Calculated properties

Crystal  Case  Theory  Remark  Solute-induced increase in specific grain boundary resistance [fΩ m²]  Area-normalized resistance [fΩ m²]  Mean electron reflectivity [%]  Landauer conductance per unit area [×10¹⁵ S/m²]
interstitial O at the (112)[1-10] symmetric tilt grain boundary in C11b MoSi2  2.44 solute atoms per nm²  LAK + Landauer transport  the same calculation in r2SCAN missed its lab check on pure metals' clean boundaries; may not be converged; sensitive to the cell, as the crystal has few channels  3.7  20.0  70.0  0.03493